{"formula": "hydroxylated monoclinic HfO2(-111), with 2.3 terminal OH and 2.3 bridging OH per nm²", "case": "reaction Ru(tmm)(CO)3 → Ru(tmm)(CO)2* + CO (Ru(tmm)(CO)3 = tricarbonyl(trimethylenemethane)ruthenium), 1.31 nm² cell", "xc": "ωB97M-V//r2SCAN+rVV10", "remark": "not checked against measurements", "reaction energy with the products still adsorbed, referenced to the separated reactants [eV]": 0.12, "net reaction energy with reactants and products at infinite separation [eV]": 0.30, "energy required to desorb the gaseous product [eV]": 0.18}